First-principles data

Calculations on NbV2B4 (Immm) with r2SCAN (remark: metallic, and in good metals electrons carry most of the heat) yield a bulk over shear modulus of 1.25, a longitudinal sound speed of 9.84 km/s, a transverse sound speed of 6.12 km/s, a mean sound speed of 6.75 km/s, a Debye temperature of 961 K and a minimum lattice thermal conductivity of 2.8 W/(m K).